[r2SCAN+rVV10] otherwise H-covered Si(110), reaction Si2H6(g) → Si2H5* + H* (dissociative adsorption) at two bonded surface atoms (bare Ge and bare Ge), 1.25 nm² cell: d(Si–Ge) at the TS (bond formed) = 2.85 angstrom, d(H–Ge) at the TS (bond formed) = 1.64 angstrom, TS bond length of the Si–H bond that is cleaved = 1.81 angstrom, lower bound on the TS imaginary frequency = 210 cm⁻¹